First-principles data

* Mo(110) (clean surface), surface Mo atom (bonded to 10 Mo, and to N and Si of the adsorbate; 0.1 Å above the adsorbate-free surface's top heavy atom) beside reacted SiH3(NEt2) (split into C4H11NSi (on Mo) and 2 × H (on Mo)), θ = 0.89 nm⁻²: r²SCAN ΔSCF on r²SCAN+rVV10 geometries (remark: its lab check passed, but had no case like this; other products may be lower) Mo 3d5/2 binding energy (referenced to the Fermi level, calibrated to one measured line) 227.88 eV, binding energy offset of the molybdenum 3d5/2 photoemission peak from the substrate's own peak -0.01 eV, initial-state term of ΔEB(Mo 3d5/2) relative to the substrate line 0.09 eV, relaxation contribution to the Mo 3d5/2 chemical shift with respect to the substrate peak -0.10 eV
* Pt(111) (clean surface), Mo atom (in Cl3MoO; bonded to O and 3 Cl, and to Pt of the surface) of the adsorbed product of the step MoOCl4 → MoOCl3* + Cl*, θ = 0.94 nm⁻²: r²SCAN ΔSCF on r²SCAN+rVV10 geometries (remark: its lab check passed, but had no case like this; the program warned about the relaxation's electronic state; its calibration, in a metal, may not carry over; the product may have lower forms; about the mean of a spin-split line; less sure for a transition metal in a compound) Mo 3d5/2 binding energy (referenced to the Fermi level, calibrated to one measured line) 229.37 eV
* hydroxylated (0001) surface of α-Al2O3 with a bridging OH density of 15.3 nm⁻², Mo atom (in a molecule with no bond to the surface; bonded to 4 N) of intact adsorbed Mo(NtBu)2(NMe2)2, θ = 0.73 nm⁻²: PBEsol ΔSCF on r²SCAN+rVV10 geometries (remark: its lab check passed, but had no case like this; its calibration, in a metal, may not carry over; less sure for a transition metal in a compound) binding energy Eb of the molybdenum 3d5/2 level with respect to the vacuum level of the surface without adsorbates (calibrated to one measured line) 234.21 eV
* α-cristobalite SiO2(101) surface with 4.9 single silanol groups per nm², Mo atom (in C8H19MoN2S; bonded to 2 N and S, and to O of the surface) of the adsorbed product of the step O-Mo(NtBu)2(NMe2)* + H2S → O-Mo(NtBu)2(SH)* + HNMe2 (earlier: Mo(NtBu)2(NMe2)2 binds at O-H and loses NMe2 as HNMe2), θ = 0.61 nm⁻²: PBEsol ΔSCF on r²SCAN+rVV10 geometries (remark: its lab check passed, but had no case like this; its calibration, in a metal, may not carry over; the product may have lower forms; less sure for a transition metal in a compound) binding energy Eb of the molybdenum 3d5/2 level with respect to the vacuum level of the surface without adsorbates (calibrated to one measured line) 235.88 eV
* Ir(111) (clean surface), Mo atom (in Cl4Mo; bonded to 4 Cl, and to 2 Ir of the surface) of the adsorbed product of the step MoCl5 → MoCl4* + Cl*, θ = 0.98 nm⁻²: PBEsol ΔSCF on r²SCAN+rVV10 geometries (remark: its lab check passed, but had no case like this; its calibration, in a metal, may not carry over; the product may have lower forms; about the mean of a spin-split line; less sure for a transition metal in a compound) Mo 3d5/2 binding energy (referenced to the Fermi level, calibrated to one measured line) 228.70 eV
* hydroxylated anatase TiO2(001), with 4.7 terminal OH per nm², Mo atom (bonded to 6 F, and to O of the surface) of intact adsorbed MoF6, coverage 0.78 per nm²: r²SCAN ΔSCF on r²SCAN+rVV10 geometries (remark: its lab check passed, but had no case like this; the real surface's full reconstruction is left out; its calibration, in a metal, may not carry over; at best metastable, as a reacted form is lower; less sure, as electrons probably drifted into a level that the hole pulls down; functionals disagree widely; less sure for a transition metal in a compound) binding energy Eb of the molybdenum 3d5/2 level with respect to the vacuum level of the surface without adsorbates (calibrated to one measured line) 240.34 eV
* Mo(110)/a-Al2O3/Mo(110) (+6.2 O/nm²), Mo atom (bonded to 1 C at 2.18 Å, 1 O at 2.47 Å and 6 Mo at 2.54 to 3.19 Å; bonded to the added C; in the electrode's outer plane) at interstitial C (in the electrode's outer plane) in a stack: LAK ΔSCF on r²SCAN geometries (remark: atoms' shifts narrowly missed their lab check; one small model of the interface; the stack has a lower, rebuilt form; includes a wider rearrangement of the stack) Mo 3d5/2 BE (vs. EF, calibrated to one measured line) 228.07 eV, Mo 3d CLS vs. the average BE in the defect-free electrode interior -0.05 eV